Calculated properties

| crystal | symmetry | case | functional | remark | result |
|---|---|---|---|---|---|
| orthorhombic CdZnHg₂STe₃ | Amm2, no. 38 | - | PBEsol | - | density 6.798 g/cm³; mean distance to the nearest neighbour 2.594 Å; lattice constant a 4.403 Å; lattice constant b 8.831 Å; lattice constant c 12.49 Å; mean distance from Hg to its 4 nearest neighbours 2.747 Å |
| tetragonal RuRh₄Al₅ | P4/mmm, no. 123 | (1 1 0) surface plane, 8.4 Å thick | r2SCAN+SOC | - | work function 4.79 eV |
| trigonal TaWMo₂C₄ | P3m1, no. 156 | substitutional P on the C site (P_C) (next to 3 Ta and 3 W), substituted fraction x = 1/16 | r2SCAN | - | lattice constant a 2.961 Å; lattice constant c 11.49 Å; mean distance from the doped site to its 6 nearest neighbours 2.346 Å; change in volume per atom 2.593 % |
| hexagonal Sc₃RhAl₃Sn₂ | P6̄2m, no. 189 | (101̄0) surface plane, 18.0 Å thick | r2SCAN+D3(BJ)+SOC | - | surface energy 1.36 J/m2 |
| trirutile lithium hexafluorogermanate | - | - | r2SCAN+rVV10 | - | calculated widest gap near the Fermi level 7.260 eV; calculated gap between filled and empty levels 7.260 eV |
| MgSc4PdCu2 | R-3m | (11-20) surface, 9.3 Å film | HSE06 | - | density of states within about 0.2 eV of the Fermi level 0.676 states/eV per atom |
| orthorhombic Sc₆Ru₅Co | Immm, no. 71 | neutral Co-on-Ru antisite defect (Co_Ru) (site 2 of 3), 24-atom simulation cell, with respect to the elemental phases | AM05 | doubtful: it includes the strain energy of another functional's geometry | defect formation energy 0.34 eV |
| tetragonal MgPt₅Ga | P4/mmm, no. 123 | substitutional In on the Ga site (In_Ga), substituted fraction x = 1/4 | HISS | - | density of states within about 0.4 eV of the Fermi level 0.521 states/eV per atom |
| hexagonal tungsten dinitride | P6₄22, no. 181 | (112̄0) surface plane, 6.8 Å thick | LDA | - | work function 5.14 eV |
| cubic Fe₃Ge | Pm3̄m, no. 221 | substitutional Cd on the Fe site (Cd_Fe), substituted fraction x = 1/24 | MS-B86bl | - | density of states within about 0.4 eV of the Fermi level 0.667 states/eV per atom; spin polarisation near the Fermi level -20.04 %; net spin moment of the cell 50.35 μB; largest spin moment on one atom 2.377 μB |
| orthorhombic SnSi₄ | Imm2, no. 44 | substitutional Sb on the Sn site (Sb_Sn), substituted fraction x = 1/10 | HSE06 | - | substitution energy 0.70 eV |
| tetragonal Hf₄ZrRh | P4/mmm, no. 123 | (1 1 0) surface plane, 4.5 Å thick | rMS-RPBEl | doubtful: it includes the strain energy of another functional's geometry | surface energy 1.55 J/m2 |
| rhombohedral Pd₃Tl₂Se₂ | R3̄m, no. 166 | substitutional P on the Se site (P_Se), substituted fraction x = 1/8 | LAK | doubtful: it includes the strain energy of another functional's geometry | substitution energy 0.75 eV |
| orthorhombic InTeS | Cmcm, no. 63 | substitutional Sb on the Te site (Sb_Te), substituted fraction x = 1/12 | r2SCAN | - | substitution energy 0.25 eV |
| trigonal Nb₄V₂C₃ | P31m, no. 157 | (101̄0) surface plane, 13.7 Å thick | MACE-MPA-0 (machine-learned potential) | - | surface energy 2.77 J/m2 |
| Ti3CoAl8 | P2/m | neutral Al vacancy (site 3 of 5), 24-atom cell, from the pure elements | PBEsol | - | defect formation energy 1.99 eV |